Computed values

Compound & Space group & Theory & Result \\
\hline
In$_{4}$Ni$_{15}$Zr & P4/mmm & DFT-r2SCAN & closest Ni–In contact distance 2.61 Å; Ni–Ni nearest-neighbor distance 2.61 Å; closest Zr–Ni contact distance 2.62 Å \\
Rh$_{2}$Te$_{2}$Y$_{5}$ & Cmce & r2SCAN+rVV10 & closest Y–Rh contact distance 2.87 Å; closest Y–Te contact distance 3.20 Å \\
Al$_{6}$CrNi$_{5}$ & Cmmm & DFT-r2SCAN & closest Ni–Al contact distance 2.44 Å; closest Cr–Al contact distance 2.56 Å \\
SnZr$_{2}$ & Pnma & DFT-r2SCAN & closest Zr–Sn contact distance 3.00 Å \\
NiSn$_{6}$Sr$_{2}$ & Amm2 & DFT-r2SCAN & closest Ni–Sn contact distance 2.54 Å; Sn–Sn nearest-neighbor distance 2.85 Å; closest Sr–Sn contact distance 3.37 Å \\
C$_{20}$H$_{18}$N$_{4}$O$_{12}$S$_{2}$ & P-1 & r2SCAN+rVV10 & closest H–O contact distance 0.99 Å; closest H–N contact distance 1.03 Å; closest C–H contact distance 1.07 Å; closest C–O contact distance 1.24 Å; closest C–N contact distance 1.34 Å; C–C nearest-neighbor distance 1.37 Å \\
BaP & C2/m & r2SCAN+rVV10 & P–P nearest-neighbor distance 2.25 Å; closest Ba–P contact distance 3.18 Å \\
CaMgPd2Al2 & P-3m1 & DFT-r2SCAN & closest Pd–Al contact distance 2.54 Å; closest Mg–Pd contact distance 2.84 Å; closest Ca–Al contact distance 3.32 Å \\
C$_{2}$InZr$_{4}$ & R-3m & DFT-r2SCAN & closest Zr–C contact distance 2.28 Å; closest Zr–In contact distance 3.19 Å \\
Ca$_{3}$Ge$_{4}$Ni$_{2}$ & C2/m & DFT-r2SCAN & closest Ni–Ge contact distance 2.33 Å; closest Ca–Ge contact distance 3.04 Å \\
Pb2GeF8 & C2/m & DFT-r2SCAN & closest Ge–F contact distance 1.77 Å; closest Pb–F contact distance 2.35 Å \\
CHf$_{8}$N$_{4}$ & R-3m & DFT-r2SCAN & closest Hf–N contact distance 2.23 Å; closest Hf–C contact distance 2.27 Å \\
CoPt2Te6 & P-31m & r2SCAN+rVV10 & closest Co–Te contact distance 2.56 Å; closest Pt–Te contact distance 2.69 Å \\
LaHfRh & P4/nmm & DFT-r2SCAN & closest Hf–Rh contact distance 2.67 Å; closest La–Rh contact distance 2.83 Å \\
Ba3AuN & P21/m & r2SCAN+rVV10 & closest Ba–N contact distance 2.44 Å; closest Ba–Au contact distance 3.33 Å \\
Ag$_{2}$Cu$_{3}$Zn$_{4}$ & C2/m & DFT-r2SCAN & Cu–Cu nearest-neighbor distance 2.56 Å; Zn–Zn nearest-neighbor distance 2.56 Å; closest Cu–Zn contact distance 2.63 Å; closest Ag–Zn contact distance 2.67 Å \\
Ta5RhIr4 & P4/mmm & DFT-r2SCAN & closest Ta–Ir contact distance 2.79 Å; closest Ta–Rh contact distance 2.79 Å \\
C$_{3}$H$_{19}$NNa$_{2}$O$_{12}$P$_{2}$ & P-1 & r2SCAN+rVV10 & closest O–H contact distance 0.98 Å; closest N–H contact distance 1.03 Å; closest C–H contact distance 1.09 Å; closest C–O contact distance 1.44 Å; closest P–O contact distance 1.49 Å; closest Na–O contact distance 2.25 Å \\
Ge$_{2}$Ru$_{2}$Sr & I4/mmm & DFT-r2SCAN & closest Ru–Ge contact distance 2.43 Å; closest Sr–Ru contact distance 3.37 Å \\
La8InAl2 & Immm & DFT-r2SCAN & La–La nearest-neighbor distance 2.96 Å; closest La–Al contact distance 3.29 Å; closest La–In contact distance 3.43 Å \\
Ga$_{3}$Ir$_{2}$Y$_{2}$ & C2/m & DFT-r2SCAN & closest Ir–Ga contact distance 2.55 Å; closest Y–Ir contact distance 2.93 Å \\
MgCo2Ga2 & P4/mbm & DFT-r2SCAN & closest Co–Ga contact distance 2.44 Å; closest Mg–Co contact distance 2.68 Å \\
Cu$_{3}$PtZn$_{6}$ & P2$_{1}$/m & DFT-r2SCAN & closest Cu–Zn contact distance 2.53 Å; Zn–Zn nearest-neighbor distance 2.55 Å; closest Pt–Zn contact distance 2.58 Å \\
Ag$_{3}$Br$_{2}$Cl$_{6}$Tc & C2/m & r2SCAN+rVV10 & closest Tc–Cl contact distance 2.35 Å; closest Ag–Br contact distance 2.62 Å \\
MnTi & Pm-3m & DFT-r2SCAN & closest Ti–Mn contact distance 2.62 Å \\
CuNbZr$_{2}$ & P4/mmm & DFT-r2SCAN & closest Zr–Cu contact distance 2.88 Å; closest Zr–Nb contact distance 2.92 Å \\
Cl$_{3}$FOs & Pmma & r2SCAN+rVV10 & closest Os–F contact distance 1.90 Å; closest Os–Cl contact distance 2.24 Å \\
BaGa$_{4}$Sr$_{2}$ & Immm & DFT-r2SCAN & Ga–Ga nearest-neighbor distance 2.55 Å; closest Sr–Ga contact distance 3.35 Å; closest Ba–Ga contact distance 3.57 Å \\
Fe2NiPt3 & P4/mmm & DFT-r2SCAN & closest Ni–Pt contact distance 2.64 Å; closest Fe–Pt contact distance 2.68 Å \\
CsBaAs & Pnma & r2SCAN+rVV10 & closest Ba–As contact distance 3.26 Å; closest Cs–As contact distance 3.70 Å \\
As$_{2}$La$_{6}$P$_{3}$Te & C2/m & r2SCAN+rVV10 & closest La–P contact distance 2.96 Å; closest La–As contact distance 3.09 Å; closest La–Te contact distance 3.21 Å \\
Ba$_{2}$Ga$_{4}$GeZn$_{3}$ & P-4m2 & DFT-r2SCAN & closest Zn–Ga contact distance 2.64 Å; closest Ga–Ge contact distance 2.66 Å; closest Ba–Ga contact distance 3.41 Å \\